DFT results

crystal  system  functional  remark  energy (enthalpy) relative to AcBbA BcCaB stacking [meV per unit cell]  interlayer spacing between the facing atomic planes [Å]
bilayer of α-In2Se3-type In2S3 (fourfold side down) on α-In2Se3-type In2S3 (fourfold side up) in AcBbA AbBcA stacking  out-of-plane pressure of 1 GPa, stacking labeled bottom to top, anions in uppercase  optB86b-vdW  not checked against measurements; a layer's own planes slip at some shifts, so it may keep its form only by symmetry  152.12  3.513